Computed values

We ran r2SCAN+rVV10 on CoCp(CO)2 adsorbed on bare β-Si3N4(0001) (molecular adsorption, coverage 0.67 nm⁻²) (remark: the surface is metastable, as it has a lower form) and found that its energy cost of deforming the surface to its adsorbed geometry is 3.33 eV, its adsorbate deformation energy is 4.83 eV, its E_int between the deformed adsorbate and surface is -14.55 eV and its adsorption energy contribution from nonlocal vdW correlation is -0.60 eV.
We ran r2SCAN+rVV10 on rev-vdW-DF2 geometries on an ordered monolayer of the carboxylic acid C13H23F3O2 (R-COOH → RCOO* + H*, R = 12,12,12-trifluorododecyl, H* on a surface anion) on bare AlN(10-10) (2.59 molecules per nm², 2 per cell) (remark: this kind of calculation missed its lab check; such changes were mostly too negative) and found that its vacuum level shift ΔE_vac on coating, excluding band bending is -1.06 eV.
We ran HISS on a Cl_O center in monoclinic zirconium(IV) oxide [P21/c, monoclinic] (3-fold Zr-coordinated O site, mean distance 2.09 Å, total magnetic moment 1 μB for q = 0 and 0 μB for q = -1) and found that its generalized coordinate change ΔQ, charge states 0/-1 is 1.50 amu^½ Å and its largest atomic displacement between the 0 and -1 charge states is 0.13 Å.
We ran PBEsol on N at a vacancy of Ni near Ni on Si's site in nickel monosilicide (NiSi) [Pnma, orthorhombic] (remark: not checked against measurements) and found that its formation energy relative to that of off-center N on Si's site is -0.20 eV.
We ran r2SCAN + T-matrix and Boltzmann transport on a W_Ga center in wurtzite gallium mononitride [P63mc, hexagonal] (charge state +1, 2 unpaired electrons, free-carrier scattering neglected, defect concentration 1 × 10²⁰ cm⁻³) (remark: this method missed its lab check on dopants that give free carriers; the defect's scattering is probably a little low; leaves out scattering by the defect's spin or reorientation) and found that its κ_lat perpendicular to c at 300 K is 96.6 W/m·K and its c-axis lattice thermal conductivity κ_L at 300 K is 92.0 W/m·K.
When Pca2₁ HfO2 with 6.25% Ca on cation sites, compensated by vacancies on 3.12% of O sites (ε = -2% (biaxial), (111) film, Hf30Ca2O62 SQS supercell, uniform P reversal, spacer and polar layers trading places) is calculated with LDA (remark: the same calculation in r2SCAN+rVV10 missed its lab check; real films switch at far lower fields), the theoretical intrinsic coercivity from the steepest slope of the polarization-reversal path, forward is 11.1 MV/cm and the backward-switching intrinsic E_c, from the steepest gradient of the energy–polarization path is 6.0 MV/cm.
We ran rev-vdW-DF2 on the reaction HCOOH* → COOH* + H* on Ir(111) precovered with 3.1 acac per nm² (1.61 nm² cell, acac: acetylacetonate) (remark: this method missed its lab check on clean surfaces' barriers; the layer has a lower arrangement that the search missed; counts from the reactant's rearranged layer; the top may be too high, as its layer is in a higher form than the reactant's; the search may have missed a lower arrangement of the layer; it binds differently on the clean surface; the clean surface's cell may differ in width) and found that its change in transition-state energy from the clean surface, with both energies relative to the gas is 0.12 eV.
When the etch step *HfCl + HCl(g) → *HfCl-Cl + H (on 1 O), where Cl is shared with Hf (HCl splitting its H-Cl bond; once the site has reacted with 1 HCl) on bare monoclinic HfO2(001) (1.06 nm² cell) is calculated with RPBE//r2SCAN+rVV10 (remark: not checked against measurements; the surface is metastable, as it has a lower form), the energy of adsorption before the reaction step (negative if bound) is 0.19 eV and the reaction energy with the separated reactants as the zero of energy is -0.16 eV.
When MoO2Cl2 on wurtzite ZnO(0001) fluorinated with 5.6 nm⁻² bridging F (molecular adsorption, coverage 0.92 nm⁻²) is calculated with rev-vdW-DF2//r2SCAN+rVV10 (remark: not checked against measurements; the slab has an unscreened polarization field; a bond of the surface opens), the binding energy to the surface (negative if bound) is -1.70 eV.
When the protonolysis reaction SiH2IN(CH3)2(g) + HI(g) → SiHI2N(CH3)2(g) + H2(g) is calculated with ωB97X-D3(BJ), the entropy of activation at 298 K and 1 bar (singlet pathway, from separated reactants) is -140.2 J/(mol K) and the ZPE correction to the singlet barrier height measured from the isolated reactants is 4.3 kJ mol⁻¹.
When the reaction Al(NH3)2* + 3 F* → Al vacancy + AlF3(NH3)2(g) at a top Al atom (originally bonded to 5 F) on amorphous AlF3 model (cell area 1.39 nm²) is calculated with RPBE//r2SCAN+rVV10 (remark: not checked against measurements; one site of one small amorphous model), the E_des of the etch product is 1.86 eV.
When the abstraction reaction CH3 + Zr(N(CH3)2)4 → Zr(CH3NCH2)(N(CH3)2)3 + CH4 (gas phase) is calculated with transition-state theory with Eckart tunneling on r2SCAN-D4//ωB97X-D3(BJ) (remark: not checked against measurements), the base-10 logarithm of the limiting high-pressure rate constant k_∞ in cm³ molecule⁻¹ s⁻¹ at 100 °C is -14.5, the base-10 logarithm of the limiting high-pressure rate constant k_∞ in cm³ molecule⁻¹ s⁻¹ at 200 °C is -14.1, the base-10 logarithm of the limiting high-pressure rate constant k_∞ in cm³ molecule⁻¹ s⁻¹ at 300 °C is -13.9 and the base-10 logarithm of the limiting high-pressure rate constant k_∞ in cm³ molecule⁻¹ s⁻¹ at 400 °C is -13.6.
We ran RPBE on rescaled r2SCAN geometries on the Si-O pair (Si on Al's site and interstitial O) in RuAl [Pm-3m] (CsCl type structure, 108-site supercell) (remark: not checked against measurements) and found that its binding energy of the lowest-energy configuration found (positive = attractive) is 0.006 eV.
We ran RPBE//rev-vdW-DF2 on the decomposition of Mo(C6H6)2* to Mo(C6H6)* + C6H6* on the Si-terminated (10-11) facet of hexagonal-phase MoSi2 (remark: DFT didn't follow the whole path) and found that its activation energy from the adsorbed reactant is 1.45 eV and its transition-state energy referenced to the vapour-phase reactant is 1.24 eV.
When the etch step (*N)(*O)2SiF + H2O(g) → (*O)2SiF(OH) + *NH (H2O breaking the Si-N back bond) on a-Si2N2O slab carrying 1.7 NH2, 3.4 OH and 3.4 NH per nm² of surface (at the reacting Si, whose initial neighbours F, O, O and N sit at 1.59, 1.62, 1.62 and 1.70 Å, with cleavage of the 1.70 Å bond, lateral cell area 1.18 nm²) is calculated with transition-state theory on HSE06-D3(BJ)//r2SCAN+rVV10 (remark: r2SCAN+rVV10 missed its lab check on barriers; a lower path may exist; its edge-sharing tetrahedra may be unusually reactive; one patch of a glass that a learned potential made; one site of one small amorphous model; the path runs on past a lower adduct; the surface is metastable, as it has a lower form), the decadic logarithm of the barrier-crossing frequency per vacant site in s⁻¹ from the gas at 1 Torr and 250 °C is -6.4, the decadic logarithm of the barrier-crossing frequency per vacant site in s⁻¹ from the gas at 1 Torr and 600 °C is -3.0, the log10 of the rate constant in s⁻¹ for reaction from the adsorbed state at 25 °C is -14.4, the log10 of the rate constant in s⁻¹ for reaction from the adsorbed state at 250 °C is -2.8 and the log10 of the rate constant in s⁻¹ for reaction from the adsorbed state at 600 °C is 3.3.
When an O atom (bonded to 3 Ga; 3.84 Å from the defect) at interstitial H (charge -1; as H on metal; nearest metals In at 1.7 Å, Ga at 2.6 Å, In at 2.7 Å, Ga at 2.8 Å and Zn at 2.8 Å) in amorphous In-Ga-Zn oxide (In:Ga:Zn = 1:4:1) is calculated with r2SCAN (remark: not checked against measurements; a learned potential made the glass; usually not the lowest form at this charge; without the cell's charged background, about 0.2 eV higher per unit of positive charge; with the core hole its sign may differ), the initial-state ΔBE(O 1s) vs. the O mean in the defect-free film is 0.62 eV and the defect-induced initial-state shift in the O 1s binding energy of the same atom is 0.04 eV.
When Pca2₁ HfO2 with 6.25% Lu on cation sites, compensated by vacancies on 1.56% of O sites (ε = 0% (biaxial), (111) film, Hf30Lu2O63 SQS supercell, uniform P reversal, spacer and polar layers trading places) is calculated with PBEsol (remark: the same calculation in r2SCAN+rVV10 missed its lab check; real films switch at far lower fields), the theoretical intrinsic coercivity from the steepest slope of the polarization-reversal path, forward is 14.4 MV/cm and the backward-switching intrinsic E_c, from the steepest gradient of the energy–polarization path is 12.5 MV/cm.
When one impact of a neutral 25 eV Kr atom on clean Ru(0001) (projectile launched perpendicular to the surface, aimed to miss top-layer ruthenium by 0.77 Å and ruthenium 2.0 Å deep by 1.30 Å, 0 K substrate, depths taken from the highest host atom, negative above it) is calculated with r2SCAN molecular dynamics (remark: one trajectory, not a mean), the ΔPE at 219.3 fs is 9.89 eV and the ΔPE at 556.2 fs is 5.02 eV.
When C on O's site next to Ge on Al's site in α-Al2O3 [R-3c] (charge 0, spin 1/2, about C1 symmetry, nucleus: O with 3 Al at 1.87 to 1.99 Å and 1 Ge at 2.03 Å, 2.76 Å from the atom with the most spin) is calculated with r2SCAN on HSE06 geometries, the ¹⁷O nuclear quadrupole coupling e²Qq/h is 2.85 MHz and the Voronoi spin population of the atom is 0.021 electrons.
When the elementary step HCOOH* → HCO* + OH* over Mo(321) in the presence of 1.2 preadsorbed C6H6 species per nm² (A = 1.67 nm²) is calculated with RPBE//rev-vdW-DF2 (remark: the clean surface's cell may differ in width), the change in transition-state energy from the clean surface, with both energies relative to the gas is -0.04 eV.
When zinc blende AlN with Sr on 8.33% of the cation sites and Ge on 8.33% of the cation sites (stress-free, one quasi-random Al40Sr4Ge4N48 cell) is calculated with r2SCAN+rVV10 (remark: not checked against measurements), the energy difference from the wurtzite phase, E − E_wurtzite is 27.1 meV per formula unit.
When a Ni_Ga center in beta-gallium sesquioxide (q = +1 defects on Ga(oct) sites at 1E20/cm³, excl. free-carrier scattering) is calculated with r2SCAN + T-matrix and Boltzmann transport (remark: this method missed its lab check on dopants that give free carriers; the defect's scattering is probably a little low; the change in the bonds probably reaches beyond the atoms calculated), the mode-averaged phonon-defect scattering rate at ν = 1.5 THz is 0.66 ns⁻¹, the mode-averaged phonon-defect scattering rate at ν = 2 THz is 2.5 ns⁻¹, the mode-averaged phonon-defect scattering rate at ν = 3 THz is 9.6 ns⁻¹, the mode-averaged phonon-defect scattering rate at ν = 4 THz is 34 ns⁻¹ and the mode-averaged phonon-defect scattering rate at ν = 6 THz is 62 ns⁻¹.
We ran LAK on r2SCAN geometries on an O atom (bonded to 3 In at 2.07 to 2.14 Å) (the lower in coupling of 2 such) in amorphous In-Ga mixed oxide with a molar In-to-Ga ratio of 3:1 (non-defective cell, melt-quench realization 5) (remark: such values missed their lab check; a learned potential made the glass) and found that its ¹⁷O quadrupole coupling C_Q (eQV_zz/h) is 2.75 MHz.
When a freestanding (010)-oriented brookite (Pbca) TiO2 film 6 cation layers thick (indexing cell 9.2 Å × 5.4 Å × 5.1 Å, HF uptake of 2 per 47 Å² per side) is calculated with r2SCAN on r2SCAN+rVV10 geometries (remark: not checked against measurements; sensitive to the arrangement of H), the absolute difference in E_vac between the top and bottom surfaces is 0.39 eV.
When an N atom (in N2, which has no bond to the surface; bonded to N; one of 2 alike) of reacted N2O (split into N2 (with no bond to the surface) and O (on P)) on pristine InP(110) (surface coverage 0.68 nm⁻²) is calculated with r2SCAN ΔSCF on r2SCAN+rVV10 geometries (remark: not checked against measurements; other products may be lower), the N 1s XPS shift, initial-state part (ref. N bonded to N in N2O gas) is 0.70 eV.
When the uptake of one C3H4O4 molecule by [Sn(C3H2O4)(OH)2(H2O)2](aq) to produce [Sn(C3H2O4)2(H2O)2](aq) with loss of 2 H2O (ligand, in any protonation state: malonate) is calculated with ωB97M-V/C-PCM//B3LYP-D4 with no outer waters (remark: not checked against measurements, and ωB97M-V/SMD's mean absolute error on binding constants is 9.3 log units), the log10 equilibrium constant (25 °C) is -1.0.
We ran RPBE on r2SCAN geometries on Mg interstitial migration in AlNTi2 [P63/mmc, hexagonal] (remark: not checked against measurements; a structure wasn't relaxed in its final electronic state) and found that its migration barrier within the (001) plane is 0.36 eV, its upper bound on the migration barrier for three-dimensional diffusion is 7.10 eV and its highest saddle-point energy along the Mg diffusion path relative to bulk Mg is 3.52 eV.
We ran transition-state theory with Eckart tunneling on PW6B95-D3(BJ)//ωB97X-D3(BJ) on the protolytic ligand substitution of RuF5(g) with (CH3)3CNH2(g) that produces Ru((CH3)3CNH)F4(g) and releases HF(g) (remark: the same calculation in ωB97M-V missed its lab check on rates; in ωB97M-V at 300 °C it's limited by collisions, so only an upper bound; needs a change of spin, so may be far slower; overstated, as the saddle lies below the reactants) and found that its log₁₀ k_∞(100 °C) on the quartet PES (k_∞ in cm³ molecule⁻¹ s⁻¹) is -9.5, its log₁₀ k_∞(200 °C) on the quartet PES (k_∞ in cm³ molecule⁻¹ s⁻¹) is -9.5, its log₁₀ k_∞(300 °C) on the quartet PES (k_∞ in cm³ molecule⁻¹ s⁻¹) is -9.4 and its log₁₀ k_∞(400 °C) on the quartet PES (k_∞ in cm³ molecule⁻¹ s⁻¹) is -9.4.
When a HfN/Hf0.5Zr0.5O2/HfN capacitor (polar Pca2_1 (001) film, (110) electrodes, short-circuited) (8 cation planes thick, ordered alloy, rock-salt HfN strained to fit the film, abrupt single-domain model, polarization counted from cubic fluorite, at the interface that the polarization points toward) is calculated with r2SCAN+rVV10 (remark: not checked against measurements; the electrode is strained by up to 5.1%; the film reconstructed here), the Hf–Hf contact density across the film/electrode interface is 11.4 per nm², the shortest Hf(film)–Hf(electrode) distance is 3.05 Å and the mean interfacial contact distance d(Hf–Hf) between film and electrode is 3.41 Å.
We ran r2SCAN on an In atom (bonded to 6 O; 2.80 Å from the defect) at interstitial H (charge -1; as a hydroxyl; nearest metals In at 2.6 Å, In at 2.8 Å, In at 2.8 Å, In at 2.8 Å and In at 2.8 Å) in amorphous In-Zn mixed oxide with a molar In-to-Zn ratio of 5:1 (remark: such values missed their lab check, which had only other elements; a learned potential made the glass; it may ionize in a larger cell; metals trap two of the electrons, and in HSE06 such forms are almost never as stable as charge +1; includes a lasting rearrangement of the glass) and found that its C_Q (e²qQ/h) of ¹¹⁵In is 228 MHz and its quadrupolar asymmetry parameter η_Q is 0.33.
When the reaction N-H* + Ti(NMe2)4 → N-Ti(NMe2)3* + HNMe2 (first ligand exchange) on 2×1-reconstructed silicon (100) surface with each dimer capped by one NH2 and one H, every NH2 at the same end along the row (simulation cell of area 1.18 nm²) is calculated with RPBE//r2SCAN+rVV10 (remark: r2SCAN+rVV10 missed its lab check on barriers), the reaction barrier with respect to the adsorbed initial state is 1.25 eV, the transition-state energy relative to the separated reactants is 1.79 eV, the reverse energy barrier from the product state before desorption is 0.42 eV and the largest energy rise from any state to any later state along the reaction coordinate, including product desorption is 1.79 eV.
When the reaction Y-O-H* + AlMe3 → Y-O-AlMe2* + CH4 (next cycle's ligand exchange; following O-H* + YCp3 → O-Y(C5H5)2* + CpH and then O-Y(C5H5)2* + H2O → O-Y(C5H5)(OH)* + CpH and then O-Y(C5H5)(OH)* + H2O → O-Y(OH)2* + CpH; the grafted Y is bonded to three O and one OH of the surface) on α-cristobalite SiO2(101) surface with 4.9 single silanol groups/nm² (simulation cell of area 1.63 nm²) is calculated with HSE06-D3(BJ)//r2SCAN+rVV10 (remark: r2SCAN+rVV10 missed its lab check on barriers; a surface group had already gained or lost an atom, unlike in the equation; the starting fragment isn't quite the equation's), the reaction barrier with respect to the adsorbed initial state is 1.20 eV, the transition-state energy relative to the separated reactants is -0.83 eV and the reverse energy barrier from the product state before desorption is 1.71 eV.